P on the Si site complexed with a vacant C site in 4H-SiC (P6$_3$mc, No. 186) (4H polytype, charge -1, on the C site with 4 Si at 1.89 Å and the Si site with 4 C at 1.89 to 1.90 Å, atom: C with 1 P at 1.88 Å and 3 Si at 1.89 to 1.91 Å, 1.9 Å from the defect) was studied in r²SCAN ΔSCF (remark: such values missed their lab check), where its C 1s binding energy shift with respect to the corresponding site in the pristine bulk equals 0.18 eV, its C 1s BE shift referenced to the mean over C sites in the pristine host equals 0.20 eV, its C 1s BE shift due to initial-state effects, relative to the same lattice site in the pristine bulk equals 0.33 eV and its ΔE$_B$(C 1s) due to final-state effects (vs. the same site in the pristine host) equals -0.15 eV.